First-principles data

Within r2SCAN+rVV10, the (010) face of SO<sub>2</sub> (Aea2) is found to have a specific surface energy of 0.17 J m-2.

Within r2SCAN+rVV10, CdZn4S5 (R3m) is found to have a magnetic moment of 0.00 Bohr magnetons per atom.